Task: estimate the r2SCAN on HSE06 geometries result for the N-N pair (N_O–N_O) in polar orthorhombic hafnium dioxide (Pca2_1, no. 29) (charge +1, spin 1/2, on the O site with 3 Hf at a mean 2.10 Å and the O site with 3 Hf at a mean 2.10 Å, about C1 symmetry, nucleus: O with 4 Hf at 2.11 to 2.25 Å, 3.14 Å from the atom with the most spin) (remark: the electron may be partly the host's own).
Answer: quadrupole coupling eQVzz/h of ¹⁷O -0.93 MHz and net spin on the atom (in its Voronoi cell) 0.007 electrons

Task: estimate the optB88-vdW on rev-vdW-DF2 geometries result for an ordered monolayer of the phosphonic acid C4H11O3P (R-PO(OH)2 → RPO3* + H2, R = butyl) on bare NiAl(110) surface (areal density 3.46 nm⁻², 2-molecule supercell) (remark: not checked against measurements; the molecules pull a cation off the surface, and may etch it).
Answer: reaction energy per molecule (from the uncoated surface and the gas, negative if favourable) -3.56 eV

Q: What does PBEsol on rescaled r2SCAN geometries give for a free-standing (100) slab, 1.76 nm thick, of tantalum(III) nitride (Fm-3m, no. 225) (8-monolayer film, J ∥ [001], 300 K) (remark: not checked against measurements)?
A: The ballistic conductance per width is 23.3 G₀/nm, the ballistic conductance per cross-sectional area is 1.03 ×10¹⁵ S/m², the ratio to the bulk's ballistic conductance per area is 0.688 and the ratio to the bulk's conductivity (at the same constant relaxation time) is 0.529.

Q: What does PBEsol on HSE06 geometries give for the H-Ge pair (H_i–Ge_Al) in wurtzite aluminium nitride (charge +1, spin 1/2, about Cs symmetry, nucleus: Al with 4 N at 1.88 to 1.96 Å and 1 H at 1.99 Å, 1.99 Å from the atom with the most spin, mean of 2 alike) (remark: this charge is never the stable one)?
A: The quadrupole coupling eQVzz/h of ²⁷Al is 6.28 MHz and the net spin on the atom (in its Voronoi cell) is 0.008 electrons.

Task: estimate the r2SCAN+rVV10//rev-vdW-DF2 result for CH3CH(CH3)NCCH3 adsorbed on Al/Cu-terminated η2-CuAl(001) (axes b < c < a) (remark: the same calculation in rev-vdW-DF2 missed its lab check).
Answer: formation energy (against CH4(g), NH3(g) and H2(g)) 3.65 eV

Q: What does r2SCAN give for a Si-site vacancy close to the interface of a HfO2/SiO2 bilayer on Si(110) (interface 1, SiO2 against the upper (110) face of Si, 4.4 Å into the Si, site bonded to 4 Si, Fermi level set to the Si valence-band maximum, relative to Si) (remark: one site in one model; not checked against measurements)?
A: The formation energy (charge +2) is 4.08 eV and the formation energy (charge -1) is 4.09 eV.

Task: estimate the optB88-vdW//rev-vdW-DF2 result for SiH3Cl* → SiH2Cl* + H* on NiSi(111), Ni/Si termination, 1.9 OCH(CH3)CH2NMe2 per nm² precoverage (1.54 nm² cell, dmap: 1-dimethylamino-2-propoxide) (remark: the same calculation in rev-vdW-DF2 missed its lab check on clean surfaces' barriers; the layer has a lower arrangement that the search missed).
Answer: activation barrier from the adsorbed reactant 0.15 eV and energy of the transition state relative to the gas-phase reactant -0.55 eV

Q: What does r2SCAN give for an O atom (bonded to 1 In, 1 Ga and 2 Zn; 3.66 Å from the defect) at interstitial H (charge -1; as a hydroxyl; nearest metals In at 2.4 Å, In at 2.6 Å, Zn at 2.6 Å, Zn at 2.8 Å and Ga at 2.9 Å) in amorphous InGaZnO4 generated with a cooling rate of 270 K/ps (remark: such values missed their lab check; a learned potential made the glass; it may ionize in a larger cell; metals trap two of the electrons, and in HSE06 such forms are almost never as stable as charge +1; includes a lasting rearrangement of the glass)?
A: The quadrupole coupling C_Q of ¹⁷O is -2.45 MHz and the field-gradient asymmetry η is 0.52.

Q: What does TASK give for La_Si near the a-La2O3/a-SiO2 interface (2.7 Å from interface 1 in a-SiO2, coordinated by 4 O) (remark: one site in one model; shallow levels aren't counted; includes a wider rearrangement of the stack)?
A: The stable charge across the gap of amorphous La2O3 is -1 e.

Q: What does HSE06 give for N on O's site near the interface of Al2O3 on Al0.25Ga0.75N(0001) (2.9 Å into the amorphous Al2O3 from interface 2, the N face, (000-1), of Al0.25Ga0.75N against Al2O3, at a site bonded to 3 Al, Fermi level at the VBM of Al0.25Ga0.75N, against N2 molecules and O2 molecules) (remark: one site in one model; includes a wider rearrangement of the stack; not converged with the cell's size; not checked against measurements)?
A: The formation energy (charge +3) is 3.10 eV.

Task: estimate the HSE06 (partly with r2SCAN force constants) + T-matrix result for O on Si's site in diamond cubic Si (Fd-3m) (charge -1, 1 unpaired electron, O relaxed off the site, like an interstitial beside a vacancy) (remark: not checked against measurements; leaves out scattering by the defect's spin or reorientation; from a small supercell, whose images affect the defect strongly).
Answer: lowest resonant phonon-scattering frequency (sharp or broad, from the scattering phase shifts) 2.9 THz

Q: What does HSE06 give for Si_Hf near the a-HfO2/a-In3GaZn2O8 interface (2.5 Å from interface 1 in a-HfO2, coordinated by 8 O) (remark: one site in one model; a metastable level; not converged with the cell's size; this method missed its lab check)?
A: The transition level above valence band of amorphous In3GaZn2O8 (+1/0) is 0.74 eV, the transition level below conduction band of amorphous In3GaZn2O8 (+1/0) is 1.52 eV, the transition level above valence band of amorphous HfO2 (+1/0) is 1.18 eV and the transition level below conduction band of amorphous HfO2 (+1/0) is 4.37 eV.

Q: What does rev-vdW-DF2 give for the dissociation of adsorbed SiH2Cl2 into adsorbed SiHCl2 and adsorbed H on the Si-terminated (011) surface of IrSi (b < a < c setting) precovered with 10.2 F per nm² (surface cell area 1.57 nm²) (remark: the layer has a lower arrangement that the search missed; the surface itself rearranges; counts from the reactant's rearranged layer; the search may have missed a lower arrangement of the layer; may include a further rebuilding of the surface)?
A: The Si-H distance in the transition state (breaking bond) is 1.76 Å, the magnitude of the transition state's imaginary frequency (rigid slab) is 78 cm-1, the net Bader charge on the adsorbate in the transition state is 0.21 e and the zero-point correction to the forward barrier is 0.00 eV.

Q: What does binary-encounter-Bethe (BEB) theory on G0W0 levels//ωB97X-D3(BJ) give for gaseous W(CO)4(SMe2) (name: tetracarbonyl(dimethyl sulfide)tungsten) (remark: not checked against measurements)?
A: The total electron-impact ionization cross section at 8 eV is 0.348 Å², the total electron-impact ionization cross section at 10 eV is 1.68 Å², the total electron-impact ionization cross section at 12 eV is 3.06 Å², the total electron-impact ionization cross section at 15 eV is 5.34 Å², the total electron-impact ionization cross section at 20 eV is 11.3 Å² and the total electron-impact ionization cross section at 30 eV is 20.1 Å².

Q: What does harmonic transition-state theory on r2SCAN+rVV10//rev-vdW-DF2 give for the decomposition of surface-bound IrCl3 to surface-bound IrCl2 and Cl on Ir(111) with 9.7 coadsorbed O atoms per nm² (surface cell area 1.03 nm²) (remark: the same calculation in rev-vdW-DF2 missed its lab check on clean surfaces' barriers; the layer rearranges into a higher form than its reference, and a lower one may exist; the search may have missed a lower arrangement of the layer; may be too fast, as any rise to the separated fragments isn't counted)?
A: The log10 of the forward rate constant in s⁻¹ (200 °C) is 8.1, the log10 of the forward rate constant in s⁻¹ (300 °C) is 9.0, the log10 of the forward rate constant in s⁻¹ (400 °C) is 9.7 and the log10 of the reaction probability per collision from the gas (300 °C, if the layer doesn't block it) is 0.0.

Q: What does harmonic transition-state theory on r2SCAN+rVV10//rev-vdW-DF2 give for the reaction HCOOH* → CHOH* + O* on Mo(110) precovered with 2.7 CH2CHCH2 per nm² (1.12 nm² cell) (remark: the same calculation in rev-vdW-DF2 missed its lab check on clean surfaces' barriers; an adsorbed state may be short-lived)?
A: The log10 of the backward rate constant in s⁻¹ (300 °C, per site at unit coverages) is -3.0.

Task: estimate the HSE06 ΔSCF on r2SCAN geometries result for an O atom (neighbours Zn at 1.97 Å (which has 3 O), Zn at 1.99 Å (4 O), In at 2.12 Å (6 O), Zn at 2.15 Å (4 O); H at 2.24 Å; 2.04 Å from the defect) at an O vacancy with one H 4.2 Å away (charge -1; as H on metal; the missing O was bonded to 4 Zn; the metals nearest to the vacant site are Zn at 1.5 Å, Zn at 1.7 Å, In at 2.1 Å, Zn at 2.7 Å and Zn at 3.3 Å) in amorphous In-Ga-Zn oxide (In:Ga:Zn = 1:1:4) (remark: not checked against measurements; a learned potential made the glass; it may ionize in a larger cell; metals trap two of the electrons, and in HSE06 such forms are almost never as stable as charge +1; without the cell's charged background, about 0.2 eV higher per unit of positive charge).
Answer: core-level O 1s binding-energy shift (relative to its element's mean in the defect-free film) -0.88 eV

Task: estimate the RPBE ΔSCF on r2SCAN+rVV10 geometries result for an N atom (in C6H18N3Ti; bonded to 2 C and Ti; one of 2 alike) of the adsorbed product of the step Ti(NMe2)4 → Ti(NMe2)3* + NMe2* on bare Cu(100) (coverage 0.99 per nm²) (remark: its lab check passed, but had no case like this; the product may have lower forms).
Answer: core-level N 1s binding energy (from the Fermi level, calibrated to one measured line) 398.13 eV

Q: What does HISS give for Mg on Si's site next to Si on N's site in β-Si3N4 (P63/m) (on the N site with 3 Si neighbours at a mean 1.74 Å, net spin 1 μB at charge -2 and 0 μB at charge -3) (remark: the pair isn't bound at some charges; such values missed their lab check)?
A: The vertical emission energy if radiative (electron capture at charge -2) is 0.56 eV, the vertical photoionization energy (electron release from charge -3) is 2.98 eV, the vertical emission energy if radiative (hole capture at charge -3) is 3.65 eV and the vertical photoionization energy (hole release from charge -2) is 6.07 eV.

Q: What does optB86b-vdW give for a bilayer of GaSe-type GaInS2 (S-Ga-In-S from the bottom) sliding from AbbA BaaB to AbbA CbbC stacking (atomic planes listed from the bottom, A/B/C for anions and a/b/c for cations) (remark: not checked against measurements; this method probably binds layers somewhat too strongly)?
A: The interlayer binding energy (in AbbA CbbC stacking) is 19.03 meV/Å², the sliding barrier (out of AbbA CbbC stacking) is 15.90 meV per unit cell, the sliding barrier per area (out of AbbA CbbC stacking) is 1.324 meV/Å² and the sliding barrier (out of AbbA BaaB stacking) is 14.70 meV per unit cell.

Q: What does PBEsol on HSE06 geometries give for the Mg-Hf pair (Mg_Al–Hf_Al) in α-aluminium oxide (R-3c, no. 167) (charge -1, spin 1/2, about C3 symmetry, nucleus: Mg with 6 O at 1.96 to 2.13 Å, part of the defect, 2.78 Å from the atom with the most spin)?
A: The quadrupole coupling eQVzz/h of ²⁵Mg is 3.81 MHz and the net spin on the atom (in its Voronoi cell) is 0.014 electrons.

Task: estimate the TASK on r2SCAN geometries result for heavily doped GaP (F-43m) with 1.56% substitution of Ga by C ([C] = 3.9×10²⁰ cm⁻³) (neutral dopants arranged periodically, fixed undoped r2SCAN cell, without spin-orbit interaction) (remark: not checked against measurements).
Answer: shift of the valence band edge on doping (aligned at the host's cores) -0.007 eV, spectral weight kept by the valence band edge 98 %, share of the valence band edge on C 0.2 %, spin splitting of the valence band edge (minority minus majority) 0.003 eV, shift of the conduction band edge on doping (aligned at the host's cores) -0.071 eV and spectral weight kept by the conduction band edge 50 %

Task: estimate the ωB97X-D3(BJ) result for gaseous SeMe(NiPr2) (name: (diisopropylamido)(methyl)selenium).
Answer: Hirshfeld charge on the Se atom 0.08 e, Hirshfeld charge on the methyl ligand 0.00 e and Hirshfeld charge on the diisopropylamido ligand -0.08 e

Q: What does optB88-vdW on rev-vdW-DF2 geometries give for an ordered monolayer of the carboxylic acid C7H6O2 (R-COOH → RCOO* + H*, R = phenyl, H* on a surface anion) on bare RuO2(110) surface (areal density 3.4 nm⁻², 2-molecule supercell) (remark: this kind of calculation missed its lab check; r2SCAN+rVV10's magnetism here may be an artefact; such changes were mostly too negative; noisy by about 0.05 eV; without spin, though the layer may be magnetic)?
A: The change in work function on coating is -1.09 eV.

Task: estimate the HSE06 result for the vacancy-W pair (V_O–W_Hf) in ordered Hf0.5Zr0.5O2 (Pc, no. 7) (chemically ordered alloy, most stable configuration at every charge state) (remark: the supercell may bias an open shell's anisotropy; it may have changed its form; not checked against measurements).
Answer: change in formation energy at +2% biaxial strain in the (001) plane (charge +3, Fermi level at the valence band top) -215 meV

Task: estimate the r2SCAN ΔSCF result for a metal with a share of the trapped electrons at an O vacancy holding one H (charge -1; with two electrons trapped on metals) in amorphous GaZnO_x (Ga/Zn = 1/5) (remark: not checked against measurements; a learned potential made the glass; some sites may ionize in a larger cell; some sites aren't minima in HSE06; most sites are probably less stable than at charge +1).
Answer: scatter (1σ) of the core-level Zn 2p binding-energy shift (over 31 sites where that is Zn) 0.31 eV

Task: estimate the binary-encounter-Bethe (BEB) theory on Hartree-Fock orbitals with an ωB97M-V threshold result for gaseous MgF2 (name: magnesium difluoride) (remark: not checked against measurements; its ionization threshold is unsure).
Answer: electron energy at the peak of the ionization cross section 100 eV

Q: What does rev-vdW-DF2 give for TiI adsorbed on Al-terminated Al3Ti(110) precovered with 5.7 Al(CH3) per nm² (1.4 nm² cell) (remark: the layer rearranges into a lower form than its reference; the search may have missed a lower arrangement of the layer)?
A: The net Bader charge on the adsorbate is 0.24 e, the work function change on adsorption is -0.03 eV and the highest harmonic wavenumber of the adsorbate is 221 cm-1.

Task: estimate the HSE06 on r2SCAN geometries result for a Ga atom (bonded to 5 O; 3.71 Å from the defect) at interstitial H (charge -1; as H on metal; nearest metals Ga at 1.6 Å, In at 1.9 Å, Ga at 2.9 Å, In at 3.3 Å and Ga at 3.4 Å) in a-In–Ga–Zn–O with cation ratio In:Ga:Zn = 2:3:1 (remark: such values missed their lab check; a learned potential made the glass; usually not the lowest form at this charge; includes a lasting rearrangement of the glass).
Answer: quadrupole coupling C_Q of ⁷¹Ga -10.9 MHz

Task: estimate the r2SCAN+rVV10//rev-vdW-DF2 result for the reaction CH2C(O)CHC(O)O* → CH2C(O)CHCO* + O* on Pt(111) (remark: not checked against measurements).
Answer: reaction energy (each species adsorbed separately) 0.05 eV

Q: What does PBEsol on r2SCAN+rVV10 geometries give for t-PbTiO3(001) (space group P4mm) between Ru-terminated RuAl(001) electrodes in short circuit (TiO2-terminated bottom, PbO-terminated top, 16 cation monolayers, CsCl-prototype RuAl electrodes strained to match the film, abrupt single-domain supercell, polarization pointing toward the top electrode) (remark: the same calculation in HSE06 missed its lab check; the electrode is strained by up to 8.0%)?
A: The electron barrier (interface that the polarization points away from) is 0.59 eV, the electron barrier (interface that the polarization points toward) is 0.40 eV, the hole barrier (interface that the polarization points away from) is 1.10 eV and the hole barrier (interface that the polarization points toward) is 1.29 eV.

Task: estimate the r2SCAN+rVV10 on r2SCAN geometries result for a single interstitial Ir atom in a-Y2O3 (net charge +1, Fermi energy at midgap, cell average over ground-state sites) (remark: not checked against measurements; a learned potential made the glass; the glass settled further in some cells).
Answer: solution energy (against bulk Ir) 1.52 eV and solution energy (against a free Ir atom) -6.05 eV